Computed values

La2RuCoO6 (space group No. 225); SevenNet-0 (machine-learned potential) (remark: without LO-TO splitting); maximum zone-center phonon frequency (no LO-TO splitting) 627 cm-1